Computed values

Calculations on NiRe2W [Cmcm] with r²SCAN yield a K_0 of 324 GPa.
With r²SCAN, we obtain for AuTm4N3 [Cmcm] a V/N of 15.7 Å^3/atom.
Calculations on V2Mn2Cs2O9 [R-3m] with r2SCAN+U yield a magnetic moment per atom of 0.00 Bohr magnetons per atom.
With r²SCAN, we obtain for Ta4CoIr [I422] an E_form of -0.32 eV per atom.